When Ru5Pt (P-6m2) (+1.5% biaxial strain in the (0001) plane, other dimensions held) is calculated with r²SCAN, the theoretical band gap Eg is 0.0 eV. We ran LDA on Hg2SeS (P-4m2) ((100) in-plane biaxial strain of -3.6%) and found that its lattice parameter c is 5.750 angstrom, its ρ is 8.314 g/cm^3, its average nearest-neighbor distance is 2.535 angstrom, its d_min(Hg–first shell) is 2.515 angstrom, its first-shell Hg bond distance (max.) is 2.608 angstrom and its strain along the (100) plane normal is 3.958 %.